DFT results

According to HSE06 on r2SCAN+rVV10 geometries, antipolar orthorhombic HfO2 (space group Pbca) in which tantalum substitutes for 12.5% of the cations and nitrogen for 6.25% of the anions (stress-free, one quasi-random Hf28Ta4O60N4 cell) (remark: not checked against measurements) has a ΔE_HOMO relative to the polar Pca2_1 phase, aligned at the anions of 0.09 eV and a conduction-band offset relative to the polar Pca21 phase (anion-aligned) of -0.11 eV. At the HSE06 on r2SCAN+rVV10 geometries level, C:Hf0.5Zr0.5O2 in the antipolar Pbca phase, 12.5 cation% C (stress-free, one quasi-random Hf14Zr14C4O64 cell) (remark: not checked against measurements) shows a ΔE_HOMO relative to the polar Pca2_1 phase, aligned at the anions of -0.02 eV and a conduction-band offset relative to the polar Pca21 phase (anion-aligned) of -0.10 eV. According to HSE06 on r2SCAN+rVV10 geometries, the tetragonal polymorph of HfO2 (P42/nmc) with 12.5% of its cation sites taken by Ga and 12.5% by Ta (stress-free, one quasi-random Hf24Ga4Ta4O64 cell) (remark: not checked against measurements; the tetragonal cell is distorted, and is tetragonal only on average) has a ΔE_HOMO relative to the polar Pca2_1 phase, aligned at the anions of -0.20 eV and a conduction-band offset relative to the polar Pca21 phase (anion-aligned) of 0.01 eV. At the HSE06 on r2SCAN+rVV10 geometries level, the tetragonal polymorph of Hf0.5Zr0.5O2 (P42/nmc) with 12.5% of its cation sites taken by In and 12.5% by Nb (stress-free, one quasi-random Hf12Zr12In4Nb4O64 cell) (remark: not checked against measurements) shows a ΔE_HOMO relative to the polar Pca2_1 phase, aligned at the anions of -0.12 eV and a conduction-band offset relative to the polar Pca21 phase (anion-aligned) of 0.09 eV. At the HSE06 on r2SCAN+rVV10 geometries level, tetragonal (P42/nmc) HfO2:Ba with Ba at a cation-site fraction of 3.12% and compensating V_O at an O-site fraction of 1.56% (stress-free, one quasi-random Hf31BaO63 cell) (remark: not checked against measurements; the tetragonal cell is distorted, and is tetragonal only on average) shows a ΔE_HOMO relative to the polar Pca2_1 phase, aligned at the anions of -0.04 eV and a conduction-band offset relative to the polar Pca21 phase (anion-aligned) of 0.38 eV. At the HSE06 on r2SCAN+rVV10 geometries level, tetragonal (P42/nmc) Hf0.5Zr0.5O2:Y with Y at a cation-site fraction of 18.8% and compensating V_O at an O-site fraction of 4.69% (stress-free, one quasi-random Hf13Zr13Y6O61 cell) (remark: not checked against measurements; the polar phase is strongly distorted; a more distorted form of the stress-free polar phase is lower; the tetragonal cell is distorted, and is tetragonal only on average; nearer to cubic than to tetragonal) shows a ΔE_HOMO relative to the polar Pca2_1 phase, aligned at the anions of -0.06 eV and a conduction-band offset relative to the polar Pca21 phase (anion-aligned) of 0.17 eV. According to HSE06 on r2SCAN+rVV10 geometries, strontium-doped Hf0.5Zr0.5O2, antipolar orthorhombic phase (Pbca), 9.38% of cation sites doped, 4.69% of oxygen sites vacant as compensation (stress-free, one quasi-random Zr15Hf14Sr3O61 cell) (remark: not checked against measurements) has a ΔE_HOMO relative to the polar Pca2_1 phase, aligned at the anions of -0.14 eV and a conduction-band offset relative to the polar Pca21 phase (anion-aligned) of 0.19 eV. According to HSE06 on r2SCAN+rVV10 geometries, antipolar orthorhombic (Pbca) HfO2 with Ba on 9.38% of the cation sites and compensating vacancies on 4.69% of the O sites (stress-free, one quasi-random Hf29Ba3O61 cell) (remark: not checked against measurements; a more distorted form of the stress-free polar phase is lower) has a ΔE_HOMO relative to the polar Pca2_1 phase, aligned at the anions of 0.01 eV and a conduction-band offset relative to the polar Pca21 phase (anion-aligned) of 0.30 eV. According to HSE06 on r2SCAN+rVV10 geometries, tetragonal (P42/nmc) ZrO2 with Sb on 18.8% of the cation sites and compensating vacancies on 4.69% of the O sites (stress-free, one quasi-random Zr26Sb6O61 cell) (remark: not checked against measurements; the tetragonal cell is distorted, and is tetragonal only on average) has a ΔE_HOMO relative to the polar Pca2_1 phase, aligned at the anions of -0.14 eV and a conduction-band offset relative to the polar Pca21 phase (anion-aligned) of 0.48 eV. According to HSE06 on r2SCAN+rVV10 geometries, tetragonal (P42/nmc) ZrO2 with In on 3.12% of the cation sites and Nb on 3.12% of the cation sites (stress-free, one quasi-random Zr30InNbO64 cell) (remark: not checked against measurements) has a ΔE_HOMO relative to the polar Pca2_1 phase, aligned at the anions of -0.17 eV and a conduction-band offset relative to the polar Pca21 phase (anion-aligned) of 0.12 eV. At the HSE06 on r2SCAN+rVV10 geometries level, tetragonal La:ZrO2 (space group P42/nmc) with 6.25% La on the cation sublattice, 1.56% compensating vacancies on the O sublattice and sequential dopant filling of adjacent cation layers perpendicular to the polar phase's c axis (stress-free, Zr30La2O63 cell) (remark: not checked against measurements) shows a ΔE_HOMO relative to the polar Pca2_1 phase, aligned at the anions of -0.06 eV and a conduction-band offset relative to the polar Pca21 phase (anion-aligned) of 0.45 eV. At the HSE06 on r2SCAN+rVV10 geometries level, monoclinic (P21/c) Hf0.5Zr0.5O2 with Gd on 6.25% and Ce on 3.12% of cation sites and compensating vacancies on 1.56% of O sites (stress-free, one quasi-random Zr15Hf14Gd2CeO63 cell) (remark: not checked against measurements; 4f levels left out) shows a ΔE_HOMO relative to the polar Pca2_1 phase, aligned at the anions of 0.01 eV and a conduction-band offset relative to the polar Pca21 phase (anion-aligned) of 0.21 eV.